DFT results

With DFT (LDA), we obtain for the (041) surface of LaNi4Si [Cmmm, #65] (spin-unpolarized) a surface energy per unit area of 1.9 J/m2. Calculations on the (331) surface of Sc6Rh7Al16 [Fm-3m] with r2SCAN+rVV10 yield a surface energy per unit area of 1.9 J/m2. With DFT-r2SCAN, we obtain for the (110) surface of Eu4H9 [I4/mmm, #139] a surface energy per unit area of 0.7 J/m2. Calculations on the (201) surface of Ti2CrRh [P4/mmm, #123] with DFT-r2SCAN yield a surface energy per unit area of 2.5 J/m2. Calculations on the (100) surface of CuAsTe [Pnma, #62] with DFT-r2SCAN yield a surface energy per unit area of 0.3 J/m2. With DFT-r2SCAN, we obtain for the (10-12) surface of Ho2In [P63/mmc, #194] a surface energy per unit area of 1.1 J/m2. Calculations on the (40-3) surface of Pd8Au2Hg [C2/m, #12] with DFT-r2SCAN yield a surface energy per unit area of 1.5 J/m2. Calculations on the (11-1) surface of AgIn8(PF6)7F6 [P1] with DFT-r2SCAN (remark: may be polar) yield a surface energy per unit area of 0.1 J/m2.